First-principles data

Calculations on InGaNAs (space group R3m) (-1.2% biaxial strain in the (0001) plane) with r²SCAN yield a mean atomic volume of 18.8 Å3/atom. Calculations on Ta3WMo3 (space group R3m) (-0.75% biaxial strain in the (0001) plane) with PET-OMat-S (machine-learned potential) yield a mean atomic volume of 16.6 Å3/atom. Calculations on ordered Hf0.75Zr0.25S2 (space group P-42m, No. 111) with r²SCAN yield a mean atomic volume of 20.3 Å3/atom. With r²SCAN, we obtain for Ge2Si3C3Sn2 (space group R3m) a mean atomic volume of 16.8 Å3/atom.